{"compound": "ordered Hf₀.₅Ti₂.₅Zn₂", "space_group": "P4/mmm, No. 123", "method": "DFT (r2SCAN)", "field gradient Vzz (Hf) [×10²¹ V/m²]": -4.57, "field gradient's asymmetry (Hf)": 0.00, "quadrupole coupling size (Hf) [MHz]": 373, "highest NQR line (Hf) [MHz]": 79.8}